Calculated properties

According to PBE, the (0 0 1) surface of Al2Ba3Si2 in Immm, No. 71 has a surface energy per unit area of 0.3 J m-2.

At the r2SCAN+rVV10 level, the (1 1 0) surface of Pb2Pd in I4/mcm, No. 140 shows a surface energy per unit area of 0.7 J m-2.

At the r2SCAN+rVV10 level, the (0001) surface of rhombohedral tungsten disulfide shows a surface energy per unit area of 0.2 J m-2.

At the PBE level, the (110) surface of La3Sb in Pm-3m shows a surface energy per unit area of 0.8 J m-2.

At the r²SCAN level, the (114) surface of BaGa2Si2 in I4/mmm shows a surface energy per unit area of 0.5 J m-2.

At the r²SCAN level, the (0 0 1) surface of AlPd2Ac in Cmcm, No. 63 shows a surface energy per unit area of 0.8 J m-2.

According to r²SCAN, the (11-22) surface of copper(II) sulfide in P63mc, No. 186 has a surface energy per unit area of 0.6 J m-2.

According to PBE, the (103) surface of Ti2Ta in I4/mmm has a surface energy per unit area of 1.7 J m-2.

At the r²SCAN level, the (110) surface of ThRu2B2 in Fddd shows a surface energy per unit area of 2.0 J m-2.

At the r2SCAN+rVV10 level, the (0 0 1) surface of La5P4Se in Immm, No. 71 shows a surface energy per unit area of 1.1 J m-2.

According to PBE, the (1 1 0) surface of B2 rhodium aluminide in Pm-3m, No. 221 has a surface energy per unit area of 1.8 J m-2.

At the r²SCAN level, the (1 0 1) surface of Hf2Ge in I4/mcm, No. 140 shows a surface energy per unit area of 2.1 J m-2.